[transition-state theory on r²SCAN+rVV10] methylated amorphous SiO2 (a model of SiOCH), with 2.8 Si-CH3 and 1.4 OH per nm², reaction O-H* + HfCp(NMe2)3 → O-Hf(NMe2)3* + CpH (HfCp(NMe2)3 = (cyclopentadienyl)tris(dimethylamido)hafnium), 1.45 nm² cell, gas at 10 Pa (remark: this method missed its lab check on sticking probabilities; one patch of a glass that a learned potential made; the slab may have a lower form; with estimated vibrations): log₁₀ of the Arrhenius prefactor for the surface reaction starting from the adsorbed state, in s⁻¹, at 250 °C = 12.5, lg(k/s⁻¹) for the reaction starting from the adsorbed state, 250 °C = 2.2
[transition-state theory on r²SCAN+rVV10] bare ruthenium(0001), reaction HfCp(NMe2)3 → Hf(C5H5)(NMe2)2* + NMe2* (HfCp(NMe2)3 = (cyclopentadienyl)tris(dimethylamido)hafnium) at a full inhibitor layer of trimethoxy(propyl)silane (bound by Si(nPr)(OMe)3 → SiC6H15O3* + ½ H2; 1.9 per nm²), 1.57 nm² periodic slab, gas held at 10 Pa (remark: not checked against measurements; the inhibitors move aside, over an unknown barrier; with estimated vibrations): log₁₀ of the Arrhenius prefactor for the surface reaction starting from the adsorbed state, in s⁻¹, at 250 °C = 8.4, lg(k/s⁻¹) for the reaction starting from the adsorbed state, 250 °C = -17.1
[transition-state theory on r²SCAN+rVV10] a-Al2O3 slab with 7.2 surface OH per nm², reaction O-H* + WF6 → O-WF5* + HF at a full inhibitor layer of bis(dimethylamino)dimethylsilane (bound by SiMe2(NMe2)2 + H* → SiC4H12N* + C2H7N; 1.8 per nm²), 1.11 nm² periodic slab, gas held at 10 Pa (remark: not checked against measurements; from a constrained structure, not a true saddle; one patch of a glass that a learned potential made; the slab has a lower form; the top may be a constrained point on the way into the layer; with estimated vibrations): log₁₀ of the Arrhenius prefactor for the surface reaction starting from the adsorbed state, in s⁻¹, at 400 °C = 12.2, lg(k/s⁻¹) for the reaction starting from the adsorbed state, 400 °C = 8.6
[transition-state theory on r²SCAN+rVV10] a-Si3N4 slab terminated by NH2 (4.3 nm⁻²) and NH (4.3 nm⁻²), reaction [C6H4N3]* + Ru(EtCp)2 → EtCp* + [C6H4N3]Ru(EtCp) (Ru(EtCp)2 = bis(ethylcyclopentadienyl)ruthenium) at a full inhibitor layer of benzotriazole (bound by benzotriazole + NH2* → C6H4N3* + NH3; 3.4 per nm²), 1.16 nm² periodic slab, gas held at 10 Pa (remark: not checked against measurements; from a constrained structure, not a true saddle; its edge-sharing tetrahedra may be unusually reactive; one patch of a glass that a learned potential made; the slab has a lower form; with estimated vibrations): log₁₀ of the Arrhenius prefactor for the surface reaction starting from the adsorbed state, in s⁻¹, at 250 °C = 12.9, lg(k/s⁻¹) for the reaction starting from the adsorbed state, 250 °C = -69.8
[transition-state theory on r²SCAN+rVV10] amorphous Si2N2O with 1.7 NH2, 3.4 OH and 3.4 NH per nm², reaction O-H* + HfCp(NMe2)3 → O-Hf(NMe2)3* + CpH (HfCp(NMe2)3 = (cyclopentadienyl)tris(dimethylamido)hafnium), 1.18 nm² cell, gas at 10 Pa (remark: this method missed its lab check on sticking probabilities; its edge-sharing tetrahedra may be unusually reactive; one patch of a glass that a learned potential made; the slab has a lower form; with estimated vibrations): log₁₀ of the Arrhenius prefactor for the surface reaction starting from the adsorbed state, in s⁻¹, at 250 °C = 12.6, lg(k/s⁻¹) for the reaction starting from the adsorbed state, 250 °C = 3.9
[transition-state theory on r²SCAN+rVV10] bare tungsten(110), reaction AlMe2(OiPr) → AlC4H10O* + CH3* (AlMe2(OiPr) = isopropoxodimethylaluminium) at a full inhibitor layer of acetylacetone (enol) (bound by Hacac → C5H7O2* + ½ H2; 2.7 per nm²), 1.48 nm² periodic slab, gas held at 10 Pa (remark: not checked against measurements; from a constrained structure, not a true saddle; with estimated vibrations): log₁₀ of the Arrhenius prefactor for the surface reaction starting from the adsorbed state, in s⁻¹, at 250 °C = 10.7, lg(k/s⁻¹) for the reaction starting from the adsorbed state, 250 °C = -5.5
[transition-state theory on r²SCAN+rVV10] a-HfO2 slab with 6.7 surface OH per nm², reaction EtOH → OEt* + H* (by O-H scission; EtOH = ethanol), 1.19 nm² periodic slab, gas held at 10 Pa (remark: this method missed its lab check on sticking probabilities; one patch of a glass that a learned potential made; with estimated vibrations): log₁₀ of the Arrhenius prefactor for the surface reaction starting from the adsorbed state, in s⁻¹, at 250 °C = 13.0, lg(k/s⁻¹) for the reaction starting from the adsorbed state, 250 °C = 8.6
[transition-state theory on r²SCAN+rVV10] bare (100) face of TiN, reaction Ru(dmbd)(CO)3 → Ru(CO)3* + dmbd* (Ru(dmbd)(CO)3 = tricarbonyl(2,3-dimethylbutadiene)ruthenium) at a full inhibitor layer of butanethiol (bound by BuSH → C4H9S* + ½ H2; 5.6 per nm²), 1.78 nm² periodic slab, gas held at 10 Pa (remark: not checked against measurements; from a constrained structure, not a true saddle; its electronic state is in doubt; the inhibitors move aside, over an unknown barrier; the reference layer relaxed to a lower form; with estimated vibrations): log₁₀ of the Arrhenius prefactor for the surface reaction starting from the adsorbed state, in s⁻¹, at 250 °C = 11.1, lg(k/s⁻¹) for the reaction starting from the adsorbed state, 250 °C = -49.6